Simulation summary

With r2SCAN+rVV10, we obtain for the tetragonal MnGa (001)/fcc Ag (100) interface an ideal work of separation (W_sep) of 3.03 J/m^2 and a minimum interfacial distance of 2.83 Å. Calculations on a Ru (0001) contact to WS2 monolayer with r2SCAN+rVV10 yield an ideal work of separation (unrelaxed) of 1.52 J/m^2, an interfacial separation d_int of 2.29 Å, a work function Φ of the contact of 5.08 eV and an E_vac(with sheet) − E_vac(without sheet) of -0.559 eV.